First-principles data

With PBEsol ΔSCF on r2SCAN+rVV10 geometries, we obtain for a surface Ta atom (bonded to 10 Ta, and to F of the adsorbate; 0.1 Å above the adsorbate-free surface's top heavy atom; one of 6 alike) beside reacted WF6 (split into F4W (on Ta) and 2 × F (on Ta)) on bare Ta(110) surface (at a coverage of 0.81/nm²) (remark: its lab check passed, but had no case like this; other products may be lower) a Ta 4f7/2 core-level binding energy (CLBE, Fermi-level reference, aligned to one measured peak) of 22.17 eV and an EB(Ta 4f7/2) − EB(substrate Ta 4f7/2) of 0.61 eV.